DFT results

MgCdZn2S4 (space group P3m1), (11-20) surface, 9.8 Å film
functional: HSE06@PBE
calculated band gap: 3.37 eV